Calculated properties

When wurtzite Al0.67Sc0.33N with substitutional Mg on 12.5% of cations, charge-compensated by N vacancies on 4.17% of the N sublattice (fully relaxed, single Al26Sc16Mg6N46 SQS) is calculated with PBEsol (remark: the same calculation in r2SCAN+rVV10 missed its lab check), the kt2 (electromechanical coupling) is 33.7 %. We ran r²SCAN on wurtzite AlN with In on 50% of the cation sites (stress-free, one quasi-random Al24In24N48 cell) (remark: the same calculation in r2SCAN+rVV10 missed its lab check) and found that its kt2 (electromechanical coupling) is 5.1 %. When Zn/O co-substituted wurtzite Al0.67Sc0.33N (4.17% of cation sites Zn, 4.17% of anion sites O) (fully relaxed, single Al30Sc16Zn2N46O2 SQS) is calculated with PBEsol (remark: the same calculation in r2SCAN+rVV10 missed its lab check), the kt2 (electromechanical coupling) is 29.0 %. When wurtzite-structure ZnO with an overall cation-site Mg fraction of 50% and the dopants placed only in every other basal plane (σ = 0, Zn24Mg24O48 supercell) is calculated with HSE06 (remark: not checked against measurements), the kt2 (electromechanical coupling) is 14.4 %.